{"compound": "trigonal Au2CuSc3", "space_group": "#164", "method": "DFT (PBEsol)", "formation energy per atom [eV per atom]": -0.6}
{"compound": "BS", "space_group": "P-3m1", "method": "DFT-LDA", "calculated band gap [eV]": 2.0, "measured": "BS (rhombohedral (r-BS), R-3m): optical gap = 3.1 eV (powder, absorption onset at 400 nm, p-type, UV-vis absorption)"}